Computed values

- rhombohedral MoS₂(0001)/SrZnF₄(101) stack: r2SCAN+rVV10 work of separation 0.31 J/m², minimum distance across the interface d_min 2.64 Å, interface dipole Δ -0.86 eV
- Ta(110)/Cr₂AlC(10-10) stack: r2SCAN+rVV10 work of separation 3.51 J/m², minimum distance across the interface d_min 2.13 Å, work function difference (Ta minus Cr₂AlC) 0.47 eV
- La₂SiO₅(100)/Sr₂ZnN₂(110) stack: r2SCAN+rVV10 work of separation 1.21 J/m², minimum distance across the interface d_min 2.49 Å, interface dipole Δ -0.49 eV
- hexagonal ZnS(10-10) [4H polytype]/AlInP₂(100) [zincblende (110)] stack: r2SCAN+rVV10 work of separation 0.60 J/m², minimum distance across the interface d_min 2.33 Å, interface dipole Δ 0.41 eV
- interface between Re(0001) and caesium chloride-type RuSi(110): r2SCAN+rVV10 work of separation 4.70 J/m², interfacial work of adhesion (bounded above by 2γ of the metal) 4.70 J/m², equilibrium wetting angle θ_eq 62 °, interlayer distance at the interface 2.13 Å
- Cmcm CrB(010) on C2/m Gd3BiO3(100): r2SCAN+rVV10 (remark: this method failed a lab check: work of separation) work of separation 2.22 J/m²
- P63/mmc V2AlC(0001) on P63/mmc Zr2N2S(0001): r2SCAN+rVV10 (remark: this method failed a lab check: work of separation) work of separation 3.99 J/m²
- interface between Na(110) and Ta-terminated ε-Fe2N-type Ta₂N(0001): r2SCAN+rVV10 work of separation 1.63 J/m², interfacial work of adhesion (bounded above by 2γ of the metal) 0.53 J/m², equilibrium wetting angle θ_eq 0 °, interlayer distance at the interface 2.82 Å
- Er₂O₂Se(01-11)/LaNbO₄(010) stack: r2SCAN+rVV10 work of separation 1.09 J/m², minimum distance across the interface d_min 2.27 Å, interface dipole Δ 0.34 eV
- interface between Ca(111) and rock salt-type KBr(001): r2SCAN+rVV10 (remark: this method failed a lab check: a work of adhesion's change between two substrates) work of separation 0.24 J/m², interfacial work of adhesion (bounded above by 2γ of the metal) 0.24 J/m², equilibrium wetting angle θ_eq 125 °
- PdAs₂(111)/SrZn₂As₂(0001) stack: r2SCAN+rVV10 (remark: this method failed a lab check: work of separation) work of separation 1.37 J/m²
- I4/mcm CuAl2(110) on P4/nmm CaHI(001): r2SCAN+rVV10 (remark: this method failed a lab check: work of separation) work of separation 0.26 J/m²
- stack of two Ti₂PTe₂ monolayers: r2SCAN+rVV10 (remark: this method failed a lab check: work of separation) work of separation 0.361 J/m²
- Pd(100)/ZrSiO₄(110) stack: r2SCAN+rVV10 (remark: this method failed a lab check: work of separation) work of separation 1.09 J/m²
- Pt₂Si₃(10-10)/CoAsS(010) stack: r2SCAN+rVV10 (remark: this method failed a lab check: work of separation) work of separation 1.38 J/m²
- Ba₂TiSi₂O₈(100)/ε-GaSe(0001) stack: r2SCAN+rVV10 work of separation 0.26 J/m², minimum distance across the interface d_min 2.98 Å, interface dipole Δ -0.38 eV
- interface between Sb(0001) and rock salt-type TiN(001): r2SCAN+rVV10 work of separation 0.79 J/m², interfacial work of adhesion (bounded above by 2γ of the metal) 0.60 J/m², equilibrium wetting angle θ_eq 0 °, interlayer distance at the interface 2.90 Å
- Si₂N₂O(010)/CaBr₂(110) stack: r2SCAN+rVV10 work of separation 0.84 J/m², minimum distance across the interface d_min 2.28 Å, interface dipole Δ -0.99 eV
- Bi(0001) on SiC(10−10) (4H structure): r2SCAN+rVV10 (remark: this method failed its lab check) work of separation 1.34 J/m², interfacial work of adhesion (bounded above by 2γ of the metal) 0.62 J/m², equilibrium wetting angle θ_eq 0 °
- CdO(100)/In₂S₃(001) stack: r2SCAN+rVV10 work of separation 0.87 J/m², minimum distance across the interface d_min 2.23 Å, interface dipole Δ -1.51 eV
- FePt(100)/CaCN₂(01-12) stack: r2SCAN+rVV10 (remark: this method failed a lab check: work of separation) work of separation 1.20 J/m²
- P63/mmc La(0001) on Pnnm RuSb2(110): r2SCAN+rVV10 (remark: this method failed a lab check: work of separation) work of separation 2.56 J/m²
- Zn(0001) on MgTiO3(10−14) (ilmenite structure): r2SCAN+rVV10 (remark: this method failed a lab check: a work of adhesion's change between two substrates) work of separation 0.56 J/m², interfacial work of adhesion (bounded above by 2γ of the metal) 0.56 J/m², equilibrium wetting angle θ_eq 92 °
- HfS₂(0001)/Ba₃P₄(010) stack: r2SCAN+rVV10 work of separation 0.59 J/m², minimum distance across the interface d_min 3.07 Å, interface dipole Δ 2.20 eV
- Fm-3m Cu(100) on Fm-3m NiO(100): r2SCAN+rVV10 (remark: this method failed a lab check: work of separation) work of separation 1.62 J/m²
- TiAl(101)/V₂AlC(0001) stack: r2SCAN+rVV10 work of separation 5.16 J/m², minimum distance across the interface d_min 2.72 Å, work function difference (TiAl minus V₂AlC) -0.49 eV
- interface between Ag(111) and HfO₂(−111) (baddeleyite type): r2SCAN+rVV10 (remark: this method failed a lab check: a work of adhesion's change between two substrates) work of separation 0.75 J/m², interfacial work of adhesion (bounded above by 2γ of the metal) 0.75 J/m², equilibrium wetting angle θ_eq 113 °
- ZrTe(10-10)/CdTe(110) stack: r2SCAN+rVV10 (remark: this method failed a lab check: work of separation) work of separation 0.21 J/m²
- Ca₂V₂O₇(101)/Rb₂PbCl₆(100) stack: r2SCAN+rVV10 work of separation 0.64 J/m², minimum distance across the interface d_min 2.71 Å, interface dipole Δ 0.57 eV
- Ag(001) on B-ended W2B(001) (CuAl2 structure): r2SCAN+rVV10 work of separation 2.40 J/m², interfacial work of adhesion (bounded above by 2γ of the metal) 2.40 J/m², equilibrium wetting angle θ_eq 31 °, interlayer distance at the interface 1.69 Å
- YAlO₃(001)/GaP(110) stack: r2SCAN+rVV10 work of separation 1.67 J/m², minimum distance across the interface d_min 1.97 Å, interface dipole Δ -1.83 eV
- LuRh₂(110)/HfSe₃(001) stack: r2SCAN+rVV10 (remark: this method failed a lab check: work of separation) work of separation 1.97 J/m²